Crystal; Symmetry; Case; Method; E_ads(H) from an ML potential on its own relaxed geometry without DFT relaxation [eV]; Adsorption energy of CO predicted by a machine-learned interatomic potential on its own optimized structure, with no DFT optimization [eV]; E_ads(H) − E_ads(CO) (ML potential energies and geometry, not DFT-relaxed) [eV]
ErNiGa2; Cmcm; (010) surface; learned potential, on a structure that it relaxed and DFT didn't; -0.32; -1.05; 0.73